compound & symmetry & method & DOS at the Fermi level [per eV per atom] \\
\hline
orthorhombic Sc$_{5}$Mg$_{2}$Co$_{2}$ & Cmce & DFT-r2SCAN & 0.76 \\
hexagonal ScNi$_{3}$Zn$_{2}$ & P6/mmm & DFT-r2SCAN & 0.58 \\
Mn3Ni4Ge4 & Immm & DFT-r2SCAN & 0.44 \\
hexagonal LaPt$_{4}$In$_{4}$ & P6$_{3}$/mmc & DFT-r2SCAN & 0.36 \\
monoclinic RuRh$_{2}$Pt$_{6}$ & C2/m & DFT-r2SCAN & 1.45 \\
kappa-Hf$_{9}$Mo$_{4}$Ni & - & DFT-r2SCAN & 0.86 \\
tetragonal Zr$_{4}$TaAl$_{3}$ & I4/mcm & DFT-r2SCAN & 0.60 \\
SbAs3 & R3m & r2SCAN+rVV10 & 0.091 \\
orthorhombic Mg$_{3}$Zn$_{5}$ & Cmmm & DFT-r2SCAN & 0.29 \\
orthorhombic DyVB$_{4}$ & Pbam & DFT-r2SCAN & 0.17 \\
monoclinic ZrMn$_{5}$P$_{3}$ & P2$_{1}$/m & DFT-r2SCAN & 0.45 \\
Ce2Co3Ge5 & Ibam & DFT-r2SCAN & 0.67 \\
rhombohedral Mg$_{2}$Cu$_{3}$Ge & R$\bar{3}$m & DFT-r2SCAN & 0.25 \\
monoclinic Cu$_{8}$AuAl$_{2}$ & C2/m & DFT-r2SCAN & 0.29 \\
hexagonal HoV$_{6}$Sn$_{6}$ & P6/mmm & DFT-r2SCAN & 0.30 \\
hexagonal Zr$_{10}$Sn$_{3}$Bi$_{3}$ & P$\bar{6}$2m & DFT-r2SCAN & 0.60 \\
orthorhombic AgTeBr$_{4}$ & Cccm & r2SCAN+rVV10 & 0.15 \\
monoclinic Mn$_{2}$RhS$_{6}$ & C2/m & r2SCAN+rVV10 & 0.40 \\
tetragonal NbFe$_{2}$Pt$_{3}$ & P4/mmm & DFT-r2SCAN & 0.46 \\
tetragonal Sr$_{2}$Ag$_{3}$InGa$_{4}$ & P$\bar{4}$m2 & DFT-r2SCAN & 0.42 \\
orthorhombic ScCu$_{6}$Zn$_{6}$ & Immm & DFT-r2SCAN & 0.43 \\
monoclinic Y$_{6}$ZnTe$_{3}$Se$_{2}$ & C2/m & r2SCAN+rVV10 & 0.35 \\
orthorhombic CaMg$_{6}$ & Pnma & DFT-r2SCAN & 0.39 \\
Bi2PtIrO8 & P2/m & DFT-r2SCAN & 0.17 \\
Na3Ce2MnS6 & C2/m & DFT-r2SCAN & 0.86 \\
rhombohedral Sc$_{4}$MgHf$_{2}$ & R$\bar{3}$m & DFT-r2SCAN & 0.72 \\
tetragonal Sc$_{4}$MgCu$_{5}$ & P4/mmm & DFT-r2SCAN & 0.62 \\
tetragonal Zn$_{2}$Ga$_{2}$Sn & I4/mmm & DFT-r2SCAN & 0.36 \\
MnNi14Zn & Amm2 & DFT-r2SCAN & 0.99 \\
LaRh2Al2 & P4/nmm & DFT-r2SCAN & 0.46 \\
anti-ThCr2Si2-type Dy$_{2}$BiO$_{2}$ & - & DFT-r2SCAN & 0.12 \\
hexagonal YPt$_{3}$ & P6$_{3}$/mmc & DFT-r2SCAN & 0.83 \\